{"compound": "wurtzite GaN", "space_group": "P63mc", "system": "B on Ga's site next to Zn on Ga's site, charge 0, spin 1/2, about C1 symmetry, nucleus: Zn with 4 N at 2.01 to 2.14 Å, part of the defect, 3.83 Å from the atom with the most spin", "method": "HSE06", "remark": "the isotropic part lacks core polarization", "isotropic ⁶⁷Zn hyperfine coupling a [MHz]": -0.34, "axial ⁶⁷Zn hyperfine coupling b (A∥ = a + 2b) [MHz]": 0.08}
{"compound": "wurtzite AlN", "space_group": "P63mc", "system": "Zn on Al's site next to Zn on Al's site, charge -1, spin 1/2, about Cs symmetry, nucleus: Zn with 4 N at 1.99 to 2.04 Å, part of the defect, 2.03 Å from the atom with the most spin", "method": "r2SCAN on HSE06 geometries", "remark": "the isotropic part lacks core polarization", "isotropic ⁶⁷Zn hyperfine coupling a [MHz]": -28.7, "axial ⁶⁷Zn hyperfine coupling b (A∥ = a + 2b) [MHz]": 5.04}
{"compound": "wurtzite ZnO", "system": "silver on the zinc site neighboring nitrogen on the oxygen site, charge +1, spin 1/2, about Cs symmetry, nucleus: Zn with 3 O at 1.94 to 1.96 Å, 3.09 Å from the atom with the most spin, mean of 2 alike", "method": "HSE06", "remark": "this charge is never the stable one; the ground state is unsure; the isotropic part lacks core polarization", "isotropic ⁶⁷Zn hyperfine coupling a [MHz]": -60.1, "axial ⁶⁷Zn hyperfine coupling b (A∥ = a + 2b) [MHz]": -4.05}